Relaxed structures from a DFT study of interstitial F at the C core of the basal 90° Shockley partial in SiC (P63mc)

They can include metastable forms and reference structures, such as a clean host or a free molecule. Learned potentials proposed many of the starting structures, and made any amorphous part.

The defect in the dipole's cell (C448FSi448, charge -1), relaxed in r2SCAN:
897
Lattice="19.5527 -20.1928 -1.5565 17.7566 20.1928 1.5522 0 0 12.3107" pbc="T T T"
C 17.576 -17.965 -0.025
Si 19.369 -17.344 -0.026
C 19.453 -15.45 -0.023
Si 15.938 -14.794 -0.017
Si 21.244 -14.827 -0.027
C 15.969 -12.904 -0.013
C 21.283 -12.923 -0.022
Si 14.205 -12.272 -0.009
Si 19.512 -12.289 -0.018
Si 24.854 -12.315 -0.026
C 14.203 -10.399 -0.005
C 19.52 -10.396 -0.012
C 24.865 -10.4 -0.018
Si 12.427 -9.784 -0.003
Si 17.742 -9.765 -0.007
Si 23.084 -9.758 -0.015
Si 28.433 -9.764 -0.018
C 12.411 -7.912 -0.002
C 17.721 -7.873 -0.002
C 23.076 -7.846 -0.009
C 28.441 -7.833 -0.01
Si 8.877 -7.327 -0.008
Si 14.17 -7.278 0.003
Si 19.49 -7.241 -0.004
Si 24.858 -7.2 -0.009
Si 30.233 -7.207 -0.019
C 8.87 -5.479 -0.011
C 14.131 -5.405 0.01
C 19.438 -5.352 0
C 24.829 -5.287 -0.002
C 30.259 -5.289 -0.023
Si 5.401 -4.815 -0.016
Si 10.603 -4.807 0.015
Si 15.873 -4.747 0.006
Si 21.202 -4.707 -0.004
Si 32.079 -4.69 -0.015
Si 26.618 -4.62 0.031
C 10.555 -2.968 0.03
C 5.473 -2.945 -0.023
C 15.779 -2.858 0.013
C 21.09 -2.812 -0.006
C 32.16 -2.784 -0.022
Si 13.989 -2.253 0.018
Si 3.773 -2.238 -0.013
Si 19.27 -2.198 0.003
Si 8.824 -2.068 -0.04
Si 24.643 -2.117 0.014
Si 30.373 -2.108 -0.032
C 13.818 -0.366 0.04
C 3.951 -0.347 -0.025
C 19.066 -0.313 0.006
C 36.003 -0.305 -0.019
Si 17.252 0.31 0.022
C 26.564 -2.685 0.091
Si 12.02 0.22 0.06
Si 27.17 0.538 0.371
C 7.877 -0.559 0.749
Si 9.397 0.281 0.84
Si 25.081 0.535 1.406
C 8.984 2.115 1.421
C 20.228 -17.98 1.514
C 22.119 -15.469 1.512
C 16.804 -15.431 1.519
Si 23.922 -14.857 1.505
Si 18.583 -14.808 1.515
C 13.325 -12.881 1.53
C 18.622 -12.912 1.52
C 23.953 -12.942 1.513
Si 16.856 -12.28 1.524
Si 22.179 -12.298 1.517
C 11.548 -10.408 1.537
C 16.859 -10.397 1.53
C 22.191 -10.396 1.524
C 27.54 -10.41 1.52
Si 9.771 -9.801 1.536
Si 15.083 -9.774 1.535
Si 20.409 -9.763 1.528
Si 25.761 -9.757 1.522
C 9.762 -7.938 1.532
C 15.063 -7.892 1.539
C 20.392 -7.863 1.533
C 25.762 -7.833 1.528
Si 11.525 -7.313 1.536
Si 16.823 -7.255 1.538
Si 22.167 -7.227 1.531
Si 27.548 -7.19 1.533
C 6.243 -5.466 1.533
C 11.503 -5.454 1.54
C 16.773 -5.371 1.544
C 22.12 -5.332 1.535
C 27.556 -5.269 1.546
Si 8.016 -4.878 1.528
Si 13.234 -4.777 1.543
Si 18.527 -4.726 1.54
Si 23.893 -4.677 1.535
Si 29.383 -4.657 1.53
C 8.042 -3.054 1.538
C 2.882 -2.873 1.533
C 18.416 -2.833 1.542
C 23.778 -2.782 1.538
C 29.453 -2.759 1.53
Si 6.337 -2.39 1.534
Si 11.37 -2.292 1.527
Si 21.941 -2.176 1.537
Si 33.114 -2.174 1.521
C 6.573 -0.557 1.495
C 1.336 -0.319 1.533
C 21.699 -0.293 1.535
C 33.356 -0.281 1.493
Si 3.153 0.293 1.522
Si 19.9 0.328 1.547
Si 35.158 0.335 1.512
Si 29.924 0.395 1.521
C 3.349 2.188 1.524
C 19.729 2.22 1.547
Si 5.181 2.784 1.509
Si 10.753 2.763 1.522
Si 21.471 2.865 1.544
Si 31.857 2.895 1.538
C 5.248 4.692 1.521
C 10.697 4.669 1.53
C 16.071 4.712 1.546
C 21.399 4.749 1.549
C 31.92 4.781 1.54
Si 7.059 5.298 1.505
Si 12.472 5.317 1.54
Si 17.839 5.354 1.546
C 7.078 7.226 1.527
C 12.447 7.229 1.541
C 17.799 7.25 1.546
C 28.425 7.324 1.548
Si 10.655 7.85 1.536
Si 16.013 7.869 1.545
Si 21.342 7.888 1.549
C 10.658 9.771 1.54
C 16.006 9.764 1.545
C 21.328 9.764 1.547
Si 14.229 10.401 1.543
Si 19.557 10.395 1.546
Si 24.867 10.389 1.55
C 14.249 12.308 1.545
C 19.568 12.284 1.545
C 24.864 12.255 1.548
Si 16.038 12.929 1.545
Si 21.344 12.898 1.546
C 16.092 14.823 1.545
C 21.38 14.775 1.544
Si 17.889 15.449 1.545
C 17.998 17.345 1.544
Si 16.252 17.993 1.543
C 13.156 -2.889 1.554
Si 16.611 -2.216 1.552
Si 27.661 -2.093 1.607
C 11.116 -0.411 1.567
C 16.403 -0.33 1.57
Si 14.578 0.283 1.594
C 14.386 2.178 1.556
C 30.082 2.289 1.556
C 24.912 2.386 1.554
Si 16.155 2.82 1.551
Si 26.663 2.993 1.604
C 26.666 4.847 1.577
Si 23.148 5.405 1.556
Si 28.426 5.46 1.55
C 23.119 7.283 1.554
Si 26.651 7.92 1.556
C 26.643 9.779 1.552
C 28.154 -0.239 1.737
Si 19.364 -17.341 3.05
Si 21.24 -14.824 3.049
Si 24.856 -12.316 3.05
Si 8.873 -2.584 3.042
Si 24.684 -2.12 3.046
C 24.414 -0.237 3.003
C 30.817 -0.249 3.011
Si 5.855 0.228 3.023
Si 32.56 0.361 3.044
C 6.089 2.127 3.028
Si 7.958 2.691 2.951
C 7.964 4.626 3.027
C 17.57 -17.963 3.053
C 19.45 -15.447 3.053
Si 15.948 -14.78 3.06
C 15.976 -12.896 3.065
C 21.28 -12.921 3.055
Si 14.207 -12.275 3.07
Si 19.51 -12.288 3.06
C 14.205 -10.402 3.074
C 19.519 -10.396 3.066
C 24.867 -10.401 3.059
Si 12.43 -9.79 3.074
Si 17.741 -9.766 3.07
Si 23.085 -9.759 3.063
Si 28.433 -9.762 3.062
C 12.415 -7.922 3.074
C 17.719 -7.874 3.076
C 23.077 -7.847 3.069
C 28.441 -7.832 3.072
Si 8.886 -7.351 3.075
Si 14.17 -7.279 3.076
Si 19.488 -7.242 3.073
Si 24.859 -7.201 3.068
Si 30.234 -7.207 3.074
C 8.89 -5.499 3.076
C 14.13 -5.403 3.08
C 19.436 -5.353 3.077
C 24.832 -5.29 3.07
C 30.26 -5.29 3.082
Si 10.645 -4.865 3.082
Si 5.403 -4.826 3.08
Si 15.871 -4.744 3.082
Si 21.2 -4.709 3.074
Si 32.086 -4.698 3.071
Si 26.621 -4.622 3.075
C 5.477 -2.954 3.098
C 10.627 -2.982 3.101
C 15.768 -2.852 3.088
C 21.083 -2.817 3.075
C 32.179 -2.803 3.072
C 26.572 -2.689 3.078
Si 3.784 -2.248 3.071
Si 13.969 -2.246 3.096
Si 19.266 -2.199 3.081
Si 30.411 -2.112 3.066
C 4.021 -0.353 3.056
C 13.689 -0.365 3.146
C 19.054 -0.315 3.08
C 35.995 -0.302 3.062
Si 0.502 0.319 3.071
Si 17.253 0.31 3.094
Si 22.559 0.36 3.053
C 11.668 2.122 3.093
C 17.076 2.204 3.088
C 22.358 2.246 3.085
C 32.707 2.256 3.07
C 27.526 2.378 3.149
Si 2.489 2.825 3.066
Si 13.457 2.778 3.095
Si 18.828 2.843 3.084
Si 24.073 2.93 3.104
Si 34.483 2.871 3.065
Si 29.276 3 3.092
C 13.38 4.681 3.083
C 18.744 4.73 3.085
C 24.032 4.801 3.105
C 29.3 4.852 3.084
Si 9.763 5.273 3.062
Si 15.159 5.333 3.085
Si 20.502 5.374 3.087
Si 25.784 5.446 3.111
Si 31.069 5.438 3.08
C 9.759 7.206 3.075
C 15.124 7.238 3.084
C 20.464 7.262 3.087
C 25.77 7.312 3.098
Si 7.979 7.859 3.066
Si 13.334 7.859 3.082
Si 18.684 7.877 3.085
Si 23.994 7.905 3.092
Si 29.31 7.923 3.088
C 13.332 9.767 3.083
C 18.671 9.764 3.085
C 23.983 9.77 3.088
Si 11.553 10.417 3.08
Si 16.898 10.398 3.083
Si 22.21 10.389 3.087
C 11.567 12.342 3.083
C 16.916 12.296 3.083
C 22.212 12.265 3.086
Si 18.698 12.917 3.084
Si 23.985 12.867 3.085
Si 13.365 12.95 3.082
C 18.749 14.806 3.084
C 13.409 14.85 3.082
Si 20.537 15.427 3.084
Si 15.22 15.466 3.083
C 15.323 17.365 3.08
Si 18.908 17.978 3.084
F 8.857 -0.767 3.198
Si 11.788 0.22 3.164
Si 27.875 0.565 3.443
Si 29.968 0.541 4.469
C 8.812 2.04 4.506
C 20.227 -17.978 4.583
Si 22.038 -17.362 4.579
C 22.117 -15.465 4.583
C 16.802 -15.433 4.598
Si 23.919 -14.852 4.577
Si 18.582 -14.809 4.595
C 13.323 -12.889 4.609
C 18.621 -12.912 4.599
C 23.952 -12.939 4.586
Si 16.856 -12.28 4.605
Si 22.178 -12.297 4.593
C 11.552 -10.41 4.615
C 16.858 -10.397 4.61
C 22.19 -10.395 4.601
C 27.539 -10.41 4.596
Si 9.774 -9.812 4.616
Si 15.082 -9.772 4.613
Si 20.409 -9.762 4.605
Si 25.76 -9.756 4.599
C 9.768 -7.953 4.614
C 15.06 -7.889 4.617
C 20.393 -7.861 4.611
C 25.76 -7.831 4.607
Si 11.531 -7.33 4.616
Si 16.822 -7.254 4.615
Si 22.17 -7.224 4.608
Si 27.543 -7.18 4.612
C 6.256 -5.472 4.615
C 11.517 -5.471 4.621
C 16.771 -5.37 4.62
C 22.126 -5.326 4.611
C 27.534 -5.245 4.625
Si 8.023 -4.899 4.616
Si 13.252 -4.798 4.627
Si 18.525 -4.726 4.617
Si 23.904 -4.67 4.608
Si 29.337 -4.606 4.607
C 8.07 -3.031 4.605
C 2.882 -2.866 4.612
C 13.19 -2.916 4.639
C 18.413 -2.834 4.619
C 23.812 -2.767 4.601
C 29.335 -2.631 4.602
Si 6.383 -2.314 4.61
Si 16.611 -2.217 4.626
Si 21.953 -2.173 4.606
Si 33.124 -2.175 4.602
C 6.642 -0.404 4.624
C 1.369 -0.318 4.61
C 16.41 -0.331 4.629
C 21.7 -0.293 4.583
C 33.355 -0.282 4.598
Si 8.386 0.211 4.587
Si 3.204 0.293 4.612
Si 14.593 0.285 4.644
Si 19.9 0.327 4.606
Si 35.154 0.337 4.602
Si 25.121 0.387 4.602
C 3.374 2.186 4.602
C 14.404 2.18 4.629
C 19.725 2.22 4.621
C 24.959 2.285 4.636
C 30.139 2.391 4.619
Si 10.708 2.678 4.608
Si 5.213 2.772 4.591
Si 16.166 2.823 4.626
Si 21.465 2.865 4.621
Si 31.89 2.938 4.612
C 10.658 4.614 4.612
C 5.259 4.681 4.597
C 16.076 4.714 4.623
C 21.396 4.751 4.625
C 31.939 4.81 4.616
Si 7.067 5.285 4.577
Si 12.456 5.292 4.618
Si 17.842 5.356 4.624
Si 23.142 5.417 4.632
Si 28.426 5.449 4.633
C 7.081 7.217 4.6
C 12.436 7.214 4.619
C 17.801 7.251 4.624
C 23.116 7.29 4.631
C 28.427 7.317 4.629
Si 10.653 7.852 4.613
Si 16.015 7.87 4.622
Si 21.34 7.89 4.627
Si 26.652 7.916 4.634
C 10.658 9.772 4.617
C 16.007 9.765 4.622
C 21.326 9.765 4.626
C 26.644 9.775 4.629
Si 14.229 10.404 4.62
Si 19.556 10.395 4.624
Si 24.868 10.384 4.628
C 14.249 12.311 4.621
C 19.567 12.284 4.623
C 24.866 12.251 4.626
Si 16.039 12.93 4.622
Si 21.343 12.895 4.624
C 16.092 14.824 4.621
C 21.382 14.773 4.626
Si 17.889 15.45 4.622
C 17.997 17.347 4.622
Si 16.249 17.994 4.62
Si 11.424 -2.373 4.675
Si 27.38 -2.065 4.673
Si 26.669 2.974 4.677
C 26.663 4.834 4.653
C 26.896 -0.233 4.8
C 11.025 -0.542 4.881
C 9.512 -0.573 5.704
C 17.574 -17.965 6.126
Si 19.367 -17.342 6.124
C 19.452 -15.448 6.13
Si 15.939 -14.795 6.138
Si 21.243 -14.825 6.126
C 15.97 -12.904 6.142
C 21.282 -12.921 6.132
Si 14.206 -12.273 6.147
Si 19.512 -12.288 6.137
Si 24.852 -12.311 6.127
C 19.52 -10.396 6.143
C 24.865 -10.398 6.137
Si 17.741 -9.765 6.148
Si 23.083 -9.757 6.14
Si 28.432 -9.763 6.137
C 23.076 -7.846 6.146
C 28.441 -7.832 6.145
Si 24.858 -7.2 6.146
Si 30.233 -7.207 6.137
C 8.894 -5.514 6.145
C 30.258 -5.289 6.132
Si 5.409 -4.814 6.147
Si 32.079 -4.69 6.14
C 5.492 -2.926 6.139
C 21.09 -2.812 6.148
C 32.158 -2.784 6.132
Si 8.984 -2.403 6.084
Si 30.372 -2.108 6.123
C 24.237 -0.262 6.106
C 36.006 -0.304 6.13
C 30.637 -0.216 6.075
Si 0.498 0.322 6.135
Si 22.494 0.35 6.133
Si 32.491 0.372 6.116
C 32.695 2.257 6.148
Si 7.956 2.72 6.106
Si 34.478 2.869 6.146
C 7.962 4.64 6.119
Si 9.764 5.28 6.145
Si 7.978 7.861 6.141
C 14.205 -10.401 6.151
Si 12.429 -9.789 6.157
C 12.413 -7.919 6.162
C 17.72 -7.872 6.153
Si 8.885 -7.359 6.152
Si 14.171 -7.281 6.161
Si 19.489 -7.241 6.151
C 14.133 -5.405 6.169
C 19.437 -5.351 6.154
C 24.829 -5.287 6.153
Si 10.65 -4.894 6.175
Si 15.876 -4.747 6.164
Si 21.202 -4.707 6.15
Si 26.618 -4.619 6.186
C 10.666 -3.065 6.195
C 15.781 -2.857 6.17
C 26.564 -2.685 6.246
Si 13.996 -2.252 6.182
Si 3.789 -2.242 6.151
Si 19.269 -2.198 6.155
Si 24.643 -2.117 6.169
C 13.801 -0.365 6.194
C 4.059 -0.348 6.179
C 19.067 -0.313 6.155
Si 5.931 0.237 6.234
Si 17.253 0.31 6.167
C 6.101 2.136 6.154
C 11.701 2.121 6.152
C 17.075 2.204 6.167
C 22.349 2.245 6.156
C 27.515 2.355 6.228
Si 13.475 2.793 6.16
Si 18.829 2.841 6.163
Si 24.067 2.934 6.158
Si 29.268 2.948 6.175
C 13.387 4.689 6.159
C 18.745 4.729 6.163
C 24.03 4.803 6.163
C 29.293 4.821 6.17
Si 15.163 5.338 6.16
Si 20.503 5.372 6.165
Si 25.784 5.444 6.185
Si 31.063 5.426 6.158
C 9.759 7.21 6.151
C 15.126 7.24 6.16
C 20.465 7.261 6.166
C 25.771 7.31 6.175
Si 13.335 7.859 6.157
Si 18.684 7.878 6.164
Si 23.994 7.903 6.17
Si 29.311 7.922 6.166
C 13.334 9.765 6.157
C 18.672 9.764 6.163
C 23.983 9.768 6.167
Si 11.555 10.413 6.157
Si 16.898 10.399 6.161
Si 22.21 10.388 6.165
C 11.573 12.331 6.161
C 16.916 12.297 6.161
C 22.215 12.266 6.163
Si 13.367 12.947 6.162
Si 18.698 12.918 6.162
Si 23.99 12.859 6.166
C 13.414 14.847 6.164
C 18.749 14.807 6.161
Si 20.536 15.43 6.162
Si 15.222 15.465 6.161
C 15.328 17.363 6.16
Si 18.91 17.98 6.161
Si 12.005 0.227 6.25
Si 27.17 0.538 6.527
Si 9.45 0.21 7.46
C 8.068 -3.034 7.593
C 33.353 -0.281 7.644
Si 25.081 0.535 7.562
C 8.981 2.107 7.581
C 20.221 -17.98 7.663
Si 22.032 -17.362 7.661
C 22.116 -15.464 7.664
C 16.805 -15.432 7.675
Si 23.918 -14.852 7.66
Si 18.584 -14.809 7.671
C 13.325 -12.881 7.686
C 18.623 -12.913 7.676
C 23.952 -12.938 7.667
Si 16.856 -12.281 7.68
Si 22.178 -12.297 7.672
C 11.549 -10.408 7.696
C 16.859 -10.398 7.686
C 22.19 -10.395 7.679
C 27.539 -10.409 7.675
Si 9.772 -9.803 7.698
Si 15.083 -9.774 7.691
Si 20.408 -9.763 7.683
Si 25.76 -9.756 7.677
C 9.764 -7.94 7.699
C 15.063 -7.893 7.697
C 20.391 -7.862 7.688
C 25.761 -7.833 7.684
Si 11.529 -7.32 7.71
Si 16.824 -7.256 7.694
Si 22.167 -7.227 7.686
Si 27.548 -7.19 7.689
C 6.253 -5.458 7.686
C 11.51 -5.462 7.722
C 16.775 -5.372 7.7
C 22.12 -5.332 7.69
C 27.556 -5.269 7.701
Si 8.028 -4.876 7.665
Si 13.243 -4.784 7.711
Si 18.528 -4.727 7.695
Si 23.892 -4.677 7.69
Si 29.383 -4.657 7.686
C 2.878 -2.873 7.679
C 13.178 -2.896 7.723
C 18.42 -2.834 7.697
C 23.778 -2.782 7.693
C 29.453 -2.759 7.685
Si 6.37 -2.357 7.688
Si 11.407 -2.305 7.732
Si 16.618 -2.217 7.709
Si 21.941 -2.176 7.692
Si 33.113 -2.174 7.674
C 1.33 -0.318 7.672
C 16.42 -0.331 7.714
C 21.698 -0.294 7.689
Si 3.139 0.302 7.676
Si 14.608 0.286 7.74
Si 19.899 0.327 7.7
Si 35.154 0.336 7.66
Si 29.924 0.395 7.676
C 3.345 2.195 7.672
C 14.395 2.181 7.711
C 19.729 2.22 7.702
C 30.082 2.289 7.712
C 24.912 2.386 7.71
Si 5.175 2.798 7.669
Si 10.765 2.764 7.68
Si 16.161 2.823 7.706
Si 21.471 2.865 7.699
Si 31.857 2.895 7.694
C 5.246 4.701 7.669
C 10.693 4.667 7.687
C 16.073 4.715 7.701
C 21.399 4.749 7.705
C 26.666 4.848 7.733
C 31.92 4.78 7.696
Si 7.054 5.309 7.656
Si 12.474 5.318 7.697
Si 17.841 5.356 7.702
Si 23.148 5.404 7.711
Si 28.427 5.46 7.706
C 7.076 7.232 7.674
C 12.446 7.229 7.697
C 17.8 7.251 7.702
C 23.12 7.282 7.71
C 28.427 7.324 7.704
Si 10.655 7.853 7.692
Si 16.014 7.87 7.7
Si 21.343 7.887 7.705
Si 26.651 7.917 7.713
C 10.658 9.772 7.695
C 16.007 9.765 7.7
C 21.328 9.764 7.704
C 26.644 9.775 7.71
Si 14.229 10.401 7.699
Si 19.558 10.396 7.702
Si 24.867 10.382 7.707
C 24.866 12.247 7.706
C 14.249 12.308 7.7
C 19.57 12.286 7.701
Si 16.039 12.929 7.7
Si 21.347 12.899 7.702
C 16.092 14.823 7.7
C 21.387 14.78 7.7
Si 17.888 15.449 7.699
C 17.996 17.345 7.697
Si 16.251 17.994 7.695
Si 27.66 -2.093 7.762
C 6.743 -0.518 7.847
C 11.209 -0.412 7.789
Si 26.663 2.992 7.759
C 28.154 -0.239 7.893
C 8.247 -0.509 8.626
Si 8.793 -2.323 9.143
Si 7.927 2.73 9.127
C 17.571 -17.965 9.209
Si 19.365 -17.344 9.206
C 19.451 -15.449 9.209
Si 15.949 -14.781 9.216
Si 21.242 -14.825 9.206
C 15.976 -12.896 9.221
C 21.282 -12.921 9.211
Si 14.207 -12.274 9.226
Si 19.511 -12.289 9.216
Si 24.855 -12.314 9.207
C 14.205 -10.401 9.231
C 19.52 -10.397 9.222
C 24.866 -10.4 9.215
Si 12.429 -9.787 9.236
Si 17.741 -9.767 9.226
Si 23.084 -9.758 9.218
Si 28.432 -9.763 9.218
C 12.415 -7.918 9.243
C 17.72 -7.875 9.232
C 23.076 -7.846 9.224
C 28.441 -7.832 9.228
Si 8.878 -7.322 9.234
Si 14.172 -7.28 9.237
Si 19.489 -7.242 9.229
Si 24.858 -7.201 9.223
Si 30.233 -7.207 9.229
C 8.87 -5.463 9.229
C 14.134 -5.407 9.242
C 19.437 -5.353 9.233
C 24.832 -5.29 9.226
C 30.26 -5.29 9.237
Si 5.405 -4.812 9.232
Si 10.609 -4.81 9.242
Si 15.875 -4.746 9.241
Si 21.201 -4.709 9.23
Si 32.086 -4.698 9.226
Si 26.621 -4.622 9.231
C 5.478 -2.941 9.222
C 10.564 -2.923 9.247
C 15.781 -2.855 9.247
C 21.085 -2.817 9.23
C 32.179 -2.803 9.228
C 26.572 -2.689 9.234
Si 3.772 -2.247 9.218
Si 19.268 -2.2 9.237
Si 24.684 -2.121 9.202
Si 30.411 -2.112 9.222
C 3.936 -0.349 9.209
C 19.058 -0.316 9.234
C 35.983 -0.303 9.208
C 24.413 -0.238 9.159
C 30.817 -0.249 9.166
Si 5.734 0.245 9.22
Si 0.482 0.32 9.214
Si 17.26 0.31 9.248
Si 22.557 0.359 9.208
Si 32.561 0.36 9.199
C 6.052 2.141 9.182
C 11.679 2.13 9.243
C 17.077 2.205 9.243
C 22.357 2.246 9.241
C 32.708 2.255 9.225
Si 18.829 2.843 9.239
Si 34.484 2.87 9.22
Si 29.276 3 9.247
C 7.949 4.655 9.171
C 13.384 4.688 9.239
C 18.745 4.731 9.24
C 29.3 4.852 9.24
Si 9.757 5.279 9.22
Si 15.161 5.337 9.241
Si 20.503 5.374 9.242
Si 31.07 5.438 9.236
C 9.758 7.21 9.229
C 15.125 7.241 9.239
C 20.465 7.262 9.243
Si 7.977 7.861 9.221
Si 13.334 7.86 9.239
Si 18.684 7.878 9.241
Si 23.994 7.905 9.249
Si 29.31 7.922 9.245
C 13.332 9.767 9.238
C 18.672 9.765 9.24
C 23.983 9.77 9.246
Si 11.552 10.418 9.236
Si 16.898 10.399 9.239
Si 22.211 10.391 9.243
C 11.567 12.343 9.238
C 16.917 12.297 9.239
C 22.215 12.269 9.241
Si 18.698 12.918 9.239
Si 23.989 12.87 9.242
Si 13.365 12.95 9.237
C 18.749 14.806 9.238
C 13.408 14.85 9.237
Si 20.536 15.427 9.238
Si 15.218 15.466 9.237
C 15.321 17.365 9.233
Si 18.904 17.978 9.232
Si 13.989 -2.247 9.266
C 13.775 -0.361 9.289
Si 11.935 0.229 9.337
C 27.527 2.378 9.305
Si 13.461 2.789 9.251
Si 24.072 2.93 9.26
C 24.032 4.801 9.261
Si 25.783 5.446 9.267
C 25.77 7.312 9.255
Si 27.875 0.565 9.598
Si 8.314 0.229 10.461
Si 29.969 0.541 10.625
C 20.225 -17.981 10.743
C 22.117 -15.466 10.742
Si 23.92 -14.854 10.738
C 23.953 -12.94 10.745
C 8.044 -2.939 10.737
C 6.512 -0.394 10.732
C 21.699 -0.294 10.74
C 8.759 2.12 10.655
Si 7.062 5.291 10.739
C 16.803 -15.434 10.754
Si 18.584 -14.811 10.751
C 13.321 -12.887 10.764
C 18.622 -12.914 10.755
Si 16.856 -12.28 10.76
Si 22.179 -12.298 10.75
C 11.547 -10.406 10.771
C 16.859 -10.397 10.766
C 22.191 -10.396 10.757
C 27.538 -10.411 10.753
Si 9.771 -9.797 10.771
Si 15.084 -9.772 10.769
Si 20.409 -9.762 10.761
Si 25.76 -9.757 10.755
C 9.761 -7.933 10.768
C 15.063 -7.89 10.774
C 20.393 -7.861 10.766
C 25.76 -7.831 10.762
Si 11.52 -7.298 10.774
Si 16.824 -7.255 10.772
Si 22.17 -7.224 10.764
Si 27.543 -7.181 10.767
C 6.259 -5.452 10.764
C 11.493 -5.43 10.78
C 16.775 -5.372 10.777
C 22.127 -5.326 10.767
C 27.534 -5.245 10.78
Si 8.019 -4.801 10.772
Si 13.242 -4.79 10.783
Si 18.528 -4.727 10.774
Si 23.904 -4.67 10.764
Si 29.338 -4.606 10.762
C 2.875 -2.873 10.758
C 13.18 -2.923 10.791
C 18.419 -2.835 10.777
C 23.812 -2.767 10.757
C 29.335 -2.631 10.758
Si 6.354 -2.279 10.76
Si 11.401 -2.347 10.82
Si 16.618 -2.218 10.785
Si 21.953 -2.174 10.763
Si 33.125 -2.175 10.758
Si 27.38 -2.065 10.829
C 1.316 -0.318 10.753
C 16.429 -0.331 10.79
C 33.356 -0.282 10.754
Si 3.125 0.296 10.759
Si 14.623 0.288 10.807
Si 19.898 0.327 10.764
Si 35.155 0.336 10.758
Si 25.12 0.386 10.758
C 3.348 2.19 10.752
C 14.406 2.182 10.786
C 19.724 2.22 10.777
C 24.959 2.285 10.791
C 30.14 2.391 10.775
Si 10.671 2.677 10.755
Si 5.19 2.78 10.751
Si 16.166 2.825 10.783
Si 21.465 2.865 10.777
Si 31.891 2.937 10.768
Si 26.669 2.974 10.833
C 10.654 4.621 10.764
C 5.25 4.689 10.752
C 16.077 4.715 10.778
C 21.396 4.75 10.781
C 26.663 4.834 10.808
C 31.94 4.81 10.772
Si 12.451 5.294 10.774
Si 17.843 5.357 10.779
Si 23.142 5.417 10.788
Si 28.426 5.449 10.789
C 7.079 7.223 10.756
C 12.436 7.217 10.774
C 17.801 7.252 10.779
C 23.115 7.291 10.787
C 28.426 7.317 10.785
Si 10.652 7.852 10.77
Si 16.015 7.87 10.778
Si 21.34 7.891 10.783
Si 26.651 7.918 10.792
C 10.657 9.773 10.773
C 16.007 9.765 10.777
C 21.327 9.767 10.782
C 26.643 9.777 10.788
Si 14.229 10.404 10.776
Si 19.557 10.397 10.78
Si 24.869 10.39 10.784
C 14.249 12.311 10.776
C 19.569 12.285 10.778
C 24.866 12.258 10.781
Si 16.038 12.93 10.777
Si 21.345 12.899 10.78
C 16.09 14.824 10.776
C 21.384 14.776 10.777
Si 17.887 15.45 10.775
C 17.993 17.347 10.771
Si 16.246 17.994 10.771
C 11.199 -0.507 10.887
C 26.895 -0.233 10.955
C 9.742 -0.429 11.387
C 30.639 -0.216 12.231
Si 7.925 2.702 12.242
C 24.237 -0.262 12.262
Si 5.807 0.229 12.302
Si 0.493 0.318 12.3
Si 22.493 0.35 12.289
Si 32.494 0.371 12.273
C 6.065 2.132 12.299
C 11.688 2.122 12.301
C 17.074 2.204 12.325
C 22.348 2.245 12.311
C 32.696 2.257 12.304
Si 2.483 2.828 12.295
Si 13.463 2.791 12.312
Si 18.828 2.84 12.32
Si 24.067 2.934 12.313
Si 29.268 2.948 12.33
Si 34.48 2.867 12.303
C 7.95 4.644 12.281
C 13.385 4.689 12.313
C 18.744 4.729 12.319
C 24.029 4.803 12.319
C 29.293 4.821 12.325
Si 9.755 5.275 12.3
Si 15.161 5.337 12.314
Si 20.503 5.373 12.32
Si 25.783 5.444 12.341
Si 31.063 5.427 12.314
C 9.758 7.21 12.306
C 15.125 7.24 12.315
C 20.464 7.261 12.321
C 25.769 7.311 12.331
Si 7.977 7.858 12.3
Si 13.335 7.859 12.312
Si 18.684 7.878 12.319
Si 23.994 7.906 12.326
Si 29.309 7.925 12.321
C 13.334 9.765 12.313
C 18.671 9.764 12.318
C 23.983 9.771 12.322
Si 11.555 10.413 12.313
Si 16.897 10.398 12.317
Si 22.212 10.394 12.32
C 11.573 12.331 12.316
C 16.915 12.296 12.316
C 22.218 12.272 12.318
Si 13.367 12.947 12.317
Si 18.697 12.918 12.317
Si 23.994 12.879 12.319
C 13.414 14.847 12.319
C 18.746 14.806 12.315
Si 20.533 15.428 12.315
Si 15.222 15.465 12.316
C 15.33 17.363 12.315
Si 18.901 17.979 12.311
C 27.515 2.355 12.384
